{"formula": "Rb3H3P2O8", "sg": "#12", "xc": "DFT (r2SCAN)", "electron density of states mass [m_e]": 0.48, "effective density of conduction states at 300 K [per cm³]": 8.3e+18, "distance to the next conduction band [eV]": 1.99, "hole mass [m_e]": 6.9, "hole density of states mass [m_e]": 13, "effective density of valence states at 300 K [per cm³]": 1.2e+21}
{"formula": "PuIn3", "sg": "#221", "xc": "DFT (r2SCAN)", "volume [Å³ per atom]": 25.1}
{"formula": "Na2PaSnTe4", "sg": "#10", "xc": "r2SCAN+rVV10", "nearest neighbours (Pa–Te) [Å]": 3.05, "nearest neighbours (Sn–Te) [Å]": 3.15, "nearest neighbours (Na–Te) [Å]": 3.21}
{"formula": "Na3PtO4", "sg": "#13", "xc": "hybrid DFT (HSE06)", "calculated least direct gap [eV]": 1.25}
{"formula": "MnNpBr5", "sg": "#15", "xc": "r2SCAN+U+rVV10 shifted to the HSE06 gap", "onset of direct absorption at 1 per μm [eV]": 3.67, "calculated onset above band gap [eV]": 0.19, "onset of direct absorption at 10 per μm [eV]": 4.78, "direct absorption at 589 nm [per μm]": 0.00, "efficiency of an ideal solar cell 0.5 μm thick by direct absorption [%]": 0.6}
{"formula": "Mg3Pd3Ga2", "sg": "#63", "xc": "DFT (r2SCAN)", "nearest neighbours (Pd–Ga) [Å]": 2.51, "nearest neighbours (Mg–Pd) [Å]": 2.62}
{"formula": "Tl4PuO5", "sg": "#87", "xc": "DFT (r2SCAN)", "calculated least direct gap [eV]": 0.84, "calculated band gap with spin-orbit coupling [eV]": 0.71}
{"formula": "Ti2ReOs", "sg": "#225", "xc": "DFT (r2SCAN)", "volume [Å³ per atom]": 14.8}
{"formula": "CsCrVI6", "sg": "#149", "xc": "r2SCAN+U+rVV10", "site moments (Cr) [μB]": 3.24, "site moments (V) [μB]": 2.65, "site moments (I) [μB]": -0.06}
{"formula": "Y6P5Br", "sg": "#12", "xc": "DFT (r2SCAN)", "states at the Fermi level per eV per atom of its element (Y 4d)": 0.45, "states at the Fermi level per eV per atom of its element (P 3p)": 0.065, "states at the Fermi level per eV per atom of its element (Br 4p)": 0.047}
{"formula": "InAl3P4", "sg": "P-43m", "xc": "DFT (r2SCAN)", "electron effective mass [electron masses]": 0.47}
{"formula": "MnRu3Al2", "sg": "#65", "xc": "DFT (r2SCAN)", "plasma frequency [eV]": 4.52, "rms Fermi velocity [×10⁵ m/s]": 4.54, "resistivity times mean free path [×10⁻¹⁶ Ω m²]": 12.6, "lowest plasma frequency [eV]": 3.48, "highest plasma frequency [eV]": 5.61, "resistivity times mean free path along best axis [×10⁻¹⁶ Ω m²]": 8.36}
{"formula": "CaZn5", "sg": "#63", "xc": "DFT (r2SCAN)", "interband ε2 (0.5 eV)": 84, "interband ε2 (0.75 eV)": 48, "interband ε2 (1 eV)": 29, "interband ε2 (1.25 eV)": 24, "interband ε2 (1.5 eV)": 25, "interband ε2 (2 eV)": 28}
{"formula": "CsAgMnCl4", "sg": "#11", "xc": "r2SCAN+U+rVV10", "energy above hull [meV/atom]": 78, "density [g/cm³]": 3.71}
{"formula": "TiO(SO4)", "sg": "#62", "xc": "DFT (r2SCAN)", "hole mass (along b) [m_e]": 0.74, "hole mass (along c) [m_e]": 9.5, "hole mass (along a) [m_e]": 14}
{"formula": "Zr2Te2Se", "sg": "P-3m1", "xc": "r2SCAN+rVV10", "shear modulus [GPa]": 22.2, "Young's modulus [GPa]": 56.3, "Poisson ratio": 0.27, "density [g/cm³]": 6.43, "hydrostatic bulk modulus [GPa]": 38.1, "universal anisotropy index": 1.4}